First-principles data

Calculations on TiTa$_2$Re (Fm$\bar{3}$m, cubic) with r2SCAN, from the Fermi surface yield a mean plasma frequency of 4.49 eV. With PBE, for the best-conducting or the mean polarisation, we obtain for CaPd$_2$Ga$_2$ (I4/mmm, tetragonal) (wavelength: 633, thickness: 10) an energy of the lowest plasmon for the best-conducting or the mean polarisation of 12.45 eV. With r²SCAN, we obtain for Ti$_3$Ni$_{16}$Ru$_4$P$_6$ (I4mm, tetragonal) a spin polarisation of the current, negative for the minority spin of 0.0 %, a lowest plasma frequency of any direction of 1.17 eV, a highest plasma frequency of any direction of 1.47 eV, a resistivity times mean free path of 32.6 10⁻¹⁶ Ω m², a resistivity times mean free path, along the best axis of 29.2 10⁻¹⁶ Ω m² and a resistivity times mean free path, along the worst axis of 42.5 10⁻¹⁶ Ω m². With r²SCAN, we obtain for Ti$_2$Ni$_3$Si (P6$_3$/mmc, hexagonal) a density of 6.71 g/cm³, an energy above competing phases of 19 meV/atom, a cohesive energy of 5.30 eV/atom and a states at Fermi level of 0.86 per eV per atom. With r²SCAN, we obtain for SrIn$_2$P$_2$ (P6$_3$/mmc, hexagonal) an energy of formation of -0.79 eV/atom. Calculations on HfTiO$_4$ (Pca2$_1$, orthorhombic) with r²SCAN yield a density of 7.42 g/cm³, an energy above competing phases of 14 meV/atom and a cohesive energy of 7.29 eV/atom. In experiments on HfTiO4 (Pbcn), the density is 7.21 g/cm³. With r2SCAN+rVV10, we obtain for Sr$_2$Ca$_4$In$_3$N$_3$ (Cmcm, orthorhombic) a density of 4.31 g/cm³, an energy above competing phases of 24 meV/atom, a cohesive energy of 3.74 eV/atom and a states at Fermi level of 0.28 per eV per atom. Calculations on CuNbF6 (R-3) with the Bethe-Salpeter equation (on r2SCAN's bands) yield a binding energy of the lowest singlet exciton by the Bethe-Salpeter equation of 0.588 eV, a height of the first bright exciton above the lowest singlet of 0.000 meV, a total oscillator strength of the first bright exciton of 2.08 per nm³ and a height of the lowest singlet exciton above the lowest triplet of 123.0 meV. Calculations on K$_2$CN$_2$ (P2$_1$, monoclinic) with HSE06 yield a theoretical least direct gap of 4.37 eV. With PBE, we obtain for TlS (I4/mcm, tetragonal) a mean electron mass of 0.35 m_e. In the lab, it shows an electron mass of 0.07 m_e (tetragonal). With PBEsol, we obtain for La$_5$Ge$_3$C (P6$_3$/mcm, hexagonal) an energy of formation of -0.60 eV/atom. Calculations on CsPt$_2$S$_3$ (R$\bar{3}$m, rhombohedral) (start: r²SCAN) with derived from G₀W₀@r2SCAN yield a theoretical mismatch between the G0W0 gap and 2.3 eV of 0.07 eV. With r2SCAN+rVV10, we obtain for CsSn2F5 (Imm2) a density of 4.98 g/cm³, an energy above competing phases of 29 meV/atom and a cohesive energy of 4.13 eV/atom. With PBEsol, we obtain for NaHg (Pmma, orthorhombic) (wavelength: 800, thickness: 10) a redness a* of 9, a yellowness b* of -14, a chroma C* of 17, a share of sunlight that a flat surface absorbs of 29 %, a transmittance of daylight through a film 10 nm thick of 44 % and a width of the hyperbolic range of photon energy of 0.05 eV. Calculations on LaAcAl2O6 (Pmma) with r²SCAN yield a density of 7.65 g/cm³, an energy above competing phases of 4 meV/atom and a cohesive energy of 6.77 eV/atom. With r2SCAN+rVV10, for the best-conducting or the mean polarisation, we obtain for Mg$_2$SbN (P6$_3$/mmc, hexagonal) a photon energy at which transitions between bands give an ε2 of 1 for the best-conducting or the mean polarisation of 0.86 eV.